DFT results

Within r2SCAN meta-GGA, HfNi2Ga on BAs(110) is found to have an interfacial energy σ of 0.89 J/m^2.
Within HSE06 with r2SCAN's spin-orbit shift, PtSeTe on Mo0.25W0.75S2 is found to have a computed bandgap of Mo0.25W0.75S2 of 2.048 eV and a computed bandgap of PtSeTe of 1.131 eV.
Within r2SCAN+rVV10 with HSE06 band edges, I4/mmm KAgO(110) on Immm CsS(101) is found to have a VBM of KAgO relative to CsS of -0.31 eV and a CBM of KAgO relative to CsS of -0.05 eV.
C2/m Al2O3(100) on Pnma SrRuO3(010) was studied in r2SCAN+rVV10 (remark: this method missed its lab check), where its optical dielectric constant of the film along the surface normal equals 3.02.
Within r2SCAN+rVV10, the Cu3Au-type VIr3 (100)/cubic RbAu (100) interface (remark: this method failed a lab check: work of separation) is found to have a work of separation of 1.72 J/m^2.
Within HSE06+SOC, AlGaN (Al content 62.5%)/GaN, coherently strained to (10−10)-oriented GaN (remark: this method failed a lab check: barrier for holes) is found to have a VBM of Al0.625Ga0.375N relative to GaN of -0.450 eV.
Within r2SCAN+rVV10 with HSE06 band edges, the CuAu-I-type MnPt (001)/tetragonal InGaAs2 (001) [zincblende (100)] interface (remark: this method failed a lab check: a barrier's change between two metals on one substrate) is found to have an electron barrier height of 0.47 eV and a hole barrier height of 0.09 eV.
Within r2SCAN meta-GGA, the amorphous Al2O3/W3Sn interface (remark: a learned potential made the glass; this method failed a lab check: effective work function on HfO₂) is found to have a Φ_m,eff of 4.448 eV.
Within r2SCAN+rVV10, the cubic TiN (100)/monoclinic As2Te3 (001) interface (remark: this method failed a lab check: work of separation) is found to have a work of separation of 0.92 J/m^2.
Within r2SCAN meta-GGA, a film of amorphous Hf0.9Ti0.1O2 on Ga2AsSb (remark: a learned potential made the glass; this method failed its lab check) is found to have a gate dielectric density of 8.658 g/cm^3 and a high-frequency dielectric constant of the insulator of 4.245.
Within r2SCAN+rVV10 with HSE06 band edges, the tetragonal CdSnAs2 (100)/chalcopyrite MgGeAs2 (001) heterojunction (remark: not checked against measurements) is found to have a VBM of CdSnAs2 relative to MgGeAs2 of 0.26 eV and a CBM of CdSnAs2 relative to MgGeAs2 of -1.06 eV.
B substituting for Ge or Si at the SiO2/Si0.5Ge0.5(001) interface (1.62×10¹⁴ per cm²) was studied in HSE06 hybrid DFT (remark: an idealized interface; this method failed its lab check), where its energy of segregation to the interface from within Si0.5Ge0.5 equals -0.23 eV.
Within r2SCAN with HSE06 band edges, the interface between GdB2 and GaN (0001) (remark: this method failed its lab check; 4f levels left out) is found to have an electron barrier height of 1.24 eV and a hole barrier height of 1.91 eV.
AgTaO3/Ba0.5Sr0.5Sn0.5Ti0.5O3 on AgTaO3(001) was studied in a dielectric-dependent hybrid+SOC (remark: this method failed a lab check: barrier for electrons), where its CBM of Ba0.5Sr0.5Sn0.5Ti0.5O3 relative to AgTaO3 equals 1.171 eV.
a dilute alloy of Nb in Au was studied in r2SCAN meta-GGA, where its sensitivity of stacking-fault energy to solute concentration equals 0.891 mJ/m² per at.%, its stacking fault energy of the pure metal equals 32.428 mJ/m² and its solute relaxation volume equals 0.650 Å^3.
Within r2SCAN+rVV10 with HSE06 band edges, the rhombohedral PdCoO2 (0001)/orthorhombic SiS2 (100) interface (remark: this method failed a lab check: a barrier's change between two metals on one substrate) is found to have an electron barrier height of 2.18 eV and a hole barrier height of 1.70 eV.
Within r2SCAN+rVV10 with HSE06 band edges, the orthorhombic Pd2B (101)/tetragonal SnO (001) interface (remark: this method failed a lab check: a barrier's change between two metals on one substrate) is found to have an electron barrier height of -0.30 eV and a hole barrier height of 0.55 eV.
Within r2SCAN+rVV10, the hexagonal MgB2 (10-10)/monoclinic MgV2O6 (001) interface (remark: this method failed a lab check: work of separation) is found to have a work of separation of 2.00 J/m^2.
Within r2SCAN meta-GGA, AuMo on amorphous ZrO2 (remark: a learned potential made the glass) is found to have a work function of the separated electrode of 4.476 eV and an unrelaxed work of separation of 1.353 J/m^2.
the tetragonal ZnSiAs2 (110)/tetragonal Ca4Sb2O (001) heterojunction was studied in r2SCAN+rVV10 with HSE06 band edges, where its VBM of ZnSiAs2 relative to Ca4Sb2O equals -0.40 eV and its CBM of ZnSiAs2 relative to Ca4Sb2O equals -0.07 eV.
Within r2SCAN+rVV10, Pm-3m ScAl3(111) on P63/mmc WS2(0001) (remark: this method failed a lab check: work of separation) is found to have a work of separation of 0.34 J/m^2.
the rhombohedral Pt2Te3 (0001)/orthorhombic Ba2ZnBi2 (110) interface was studied in r2SCAN+rVV10, where its minimum distance across the interface d_min equals 3.29 angstrom and its dipole potential step across the interface equals 2.07 eV.
Within r2SCAN+rVV10, the hexagonal Pt2Si3 (10-10)/orthorhombic CoAsS (010) interface is found to have a minimum distance across the interface d_min of 2.26 angstrom and a dipole potential step across the interface of -0.01 eV.
Within r2SCAN+rVV10 with HSE06 band edges, the rhombohedral RbLuO2 (0001)/hexagonal BN (0001) heterojunction is found to have a VBM of RbLuO2 relative to BN of 4.46 eV and a CBM of RbLuO2 relative to BN of 4.11 eV.